According to r²SCAN ΔSCF, an O atom (neighbours In at 2.07 Å (which has 5 O), In at 2.07 Å (5 O), In at 2.12 Å (5 O); 2.74 Å from the defect) at an O vacancy (charge +2; the missing O was bonded to 1 In, 1 Ga and 1 Zn; nearest metals Zn at 2.4 Å, Ga at 2.7 Å, In at 2.8 Å, Zn at 3.2 Å and Zn at 3.3 Å) in a-In–Ga–Zn–O with cation ratio In:Ga:Zn = 5:1:6 (remark: not checked against measurements; a learned potential made the glass; without the cell's charged background, about 0.2 eV higher per unit of positive charge) has an O 1s core-level shift (CLS) from the mean O binding energy in the pristine film of -0.10 eV.
At the detailed balance with unit sticking on optB88-vdW//rev-vdW-DF2 level, cyclo[CH2CH2CH2CH2CH2]* on Al/Co-terminated CoAl(110) (remark: the same calculation in rev-vdW-DF2 missed its lab check on binding energies) shows a lg(k_des/s⁻¹) at T = 200 °C of 10.3, a lg(k_des/s⁻¹) at T = 300 °C of 11.3 and a lg(k_des/s⁻¹) at T = 400 °C of 12.0.
At the r²SCAN+rVV10 level, a free-standing α-PbO2-type (Pbcn) TiO2(001) slab with 3 cation layers (clean slab, indexed to a 4.5 × 5.5 × 4.9 Å bulk cell) (remark: not checked against measurements; the k-mesh can miss a band edge) shows an average ionization potential of the two surfaces of 6.96 eV, an E_vac − E_CBM averaged over both faces of 4.44 eV and a calculated VBM–CBM gap (counting any surface states) of 2.5 eV.
According to PBE0-D3(BJ)//ωB97X-D3(BJ), the gas-phase EI fragmentation BCl2(O2CH) + e⁻ → [O2CH]⁺ (rearrangement ion) + BCl2 + 2e⁻ (remark: not checked against measurements) has a 0 K thermochemical threshold energy of 13.00 eV.
According to RPBE//rev-vdW-DF2, SiCl3OCH3 on the Si-terminated (10-12) surface of TaSi2 (remark: the same calculation in rev-vdW-DF2 missed its lab check) has an adsorption energy (negative values indicate binding) of 0.26 eV and a formation energy referenced to gas-phase CH4, H2O, SiH4, HCl and H2 of -1.30 eV.
According to r²SCAN-D4/SMD//B3LYP-D4 with 12 explicit outer waters, the reaction [Mn(H2O)6]²⁺ + NO3⁻ ⇌ [Mn(NO3)(H2O)5]⁺ + H2O in aqueous solution (ligand, in any protonation state: nitrate) (remark: the same calculation in ωB97M-V/SMD missed its lab check; the method's mean absolute error on like measurements is 1.9 log units) has a common logarithm of the equilibrium binding constant at 25 °C of 0.3.
According to B3LYP-D4/C-PCM with no outer waters, [Ni(C4H5NO4)(H2O)3] in aqueous solution (octahedral, triplet, ligand bound by 1 amine N and 2 carboxyl O; ligand, in any protonation state: iminodiacetate) has a Ni–O(carboxyl) bond length of 2.044 Å, a d(Ni–N_amine) of 2.091 Å, a r_min(Ni–O_water) of 2.119 Å and a largest Ni–Ow bond distance of 2.128 Å.
At the HSE06 on r²SCAN geometries level, an O atom (bonded to 2 In, 1 Ga and 1 Zn; 3.69 Å from the defect) at an O vacancy (charge 0; the missing O was bonded to 2 In and 1 Ga; nearest metals In at 1.4 Å, Ga at 1.7 Å, In at 2.2 Å, Ga at 3.7 Å and Ga at 3.7 Å) in a-InGaZnO4 (remark: such values missed their lab check; a learned potential made the glass) shows a nuclear quadrupole coupling constant C_Q of ¹⁷O of 2.96 MHz.
According to RPBE//r²SCAN+rVV10, the reaction Zr(NH3)2* + 4 F* → Zr vacancy + ZrF4(NH3)2(g) at a top Zr atom (originally bonded to 6 F) on β-ZrF4(100) (1.54 nm² cell) (remark: not checked against measurements) has an energy required for desorption of the etch product of 0.60 eV.
According to r²SCAN-D4//ωB97X-D3(BJ), the gas-phase dissociative ionization e⁻ + RuCpMe → RuCp + CH3⁺ + 2 e⁻ (remark: not checked against measurements) has a 0 K thermochemical threshold energy of 13.05 eV.
According to r²SCAN, Fe_C in 3C-CSi in F-43m, #216 has a Bader charge of the Fe atom in charge state +3 of 0.03 e, a Bader charge of the Fe atom in charge state +2 of -0.55 e, a Bader charge of the Fe atom in charge state +1 of -0.81 e and a Bader charge of the Fe atom in charge state 0 of -1.15 e.
According to r²SCAN+rVV10//rev-vdW-DF2, Ru(dmbd)(CO)3 adsorbed on Al-terminated RuAl(100) (dmbd: 2,3-dimethylbutadiene) (remark: the same calculation in rev-vdW-DF2 missed its lab check on binding energies) has an adsorption free energy in the harmonic approximation at 200 °C and 10 Pa of 0.29 eV, an adsorption free energy in the harmonic approximation at 300 °C and 10 Pa of 0.61 eV and an adsorption free energy in the harmonic approximation at 400 °C and 10 Pa of 0.93 eV.